First-principles data

orthorhombic ZnSiN2 (Pna21) by HSE06 with spin-orbit coupling where it matters, at 300 K -> density of states effective mass of holes calculated with the HSE06 hybrid functional 3.52 m_e
AsBr₃Ca₃ (Pm3̄m) by HSE06 with spin-orbit coupling where it matters, at 300 K -> density of states effective mass of holes calculated with the HSE06 hybrid functional 0.77 m_e
Ca₄N₂S (Cmcm) by HSE06 with spin-orbit coupling where it matters, at 300 K -> density of states effective mass of holes calculated with the HSE06 hybrid functional 2.14 m_e